First-principles data

With r2SCAN+rVV10, we obtain for a (110) slab of K5AsS4Br2 (Amm2, No. 38) a surface energy of 0.31 J m⁻².

Calculations on a (10-11) slab of ZnHf2N (P6_3/mmc, No. 194) with r2SCAN yield a surface energy of 1.76 J m⁻².

Calculations on a (001) slab of CuCsSe2 (P2_1/c, No. 14) with r2SCAN yield a surface energy of 0.21 J m⁻².

With r2SCAN+rVV10, we obtain for a (010) slab of Dy2TeSe2 (Immm, No. 71) a surface energy of 0.52 J m⁻².

With r2SCAN, we obtain for a (10-11) slab of Co3Fe4 (R-3m, No. 166) a surface energy of 2.76 J m⁻².

Calculations on a (102) slab of CoFe4V (P4/mmm, No. 123) with r2SCAN yield a surface energy of 2.75 J m⁻².

With r2SCAN+rVV10, we obtain for a (111) slab of stannite ZnCu2GeTe4 a surface energy of 0.55 J m⁻².

Calculations on the (001) surface of La4Zn3Bi8 (I-42m) with r2SCAN yield a surface energy of 0.66 J m⁻².

With r2SCAN, we obtain for a (11-1) slab of K3BP2 (C2/c, No. 15) a surface energy of 0.25 J m⁻².

With r2SCAN, we obtain for a (32-54) slab of Cr2Ba3S6 (R-3c, No. 167) a surface energy of 0.65 J m⁻².

Calculations on a (10-17) slab of ordered Bi2Te1.5Se1.5 (R3m, No. 160) with r2SCAN+D4 yield a surface energy of 0.44 J m⁻².

Calculations on the (21-30) surface of Nb5Ge3C (P63/mcm) with r2SCAN yield a surface energy of 2.18 J m⁻².

With r2SCAN, we obtain for the (110) surface of D022-TiGa3 (I4/mmm) a surface energy of 1.45 J m⁻².

Calculations on the (111) surface of Ni2TaGa (Fm-3m) (no spin) with r2SCAN yield a surface energy of 2.10 J m⁻².

With r2SCAN, we obtain for the (100) surface of Zn2Ge2AsP3 (C2) a surface energy of 0.91 J m⁻².

Calculations on a (011) slab of cohenite (triiron carbide) with r2SCAN yield a surface energy of 2.01 J m⁻².